Computed values

Pd₃Hg intermetallic (P6₃/mmc, hexagonal) by MS2 (remark: doubtful) -> density of states within about 0.4 eV of the Fermi level 0.773 states/eV per atom
AlBP₂ (P4̄m2, tetragonal) by WC -> theoretical band gap 0.48 eV
CuFeOSe (P3m1, trigonal), Cl_Se, 25% Cl-doped by PBEsol (remark: not the ground state) -> density of states within about 0.4 eV of the Fermi level 0.688 states/eV per atom, spin polarisation near the Fermi level -61.07 %, net spin moment of the cell 16.72 μB, largest spin moment on one atom 3.684 μB
ScTiN₂ (scandium titanium nitride) (Pmmn, orthorhombic), neutral V_Ti, 32-atom supercell, referenced to the pure elements by LDA (remark: doubtful: it includes the strain energy of another functional's geometry) -> formation energy 5.41 eV
Al (Fm-3m), (001) surface, 16.1 Å film by r²SCAN+D3(BJ) -> surface energy 1.40 J/m2 [lab value: Al (Fm-3m): mean surface energy 1.08 J/m² (polycrystal)]
CoNiSi4 (P4/mmm), (101) surface, 12.3 Å film by PBEsol -> density of states within about 0.2 eV of the Fermi level 0.257 states/eV per atom
Li₄MgHg₂Ge (lithium magnesium mercury germanide) (R3m, rhombohedral) by PET-MAD-S 1.6 (machine-learned potential) -> shear modulus (Hill average) 15.44 GPa, Young's modulus (Hill average) 41.07 GPa, elastic constant C11 75.34 GPa, elastic constant C12 26.44 GPa, elastic constant C13 16.35 GPa, elastic constant C33 92.71 GPa
CsSbF6 (R-3) by HSE06@PBE -> theoretical band gap 7.84 eV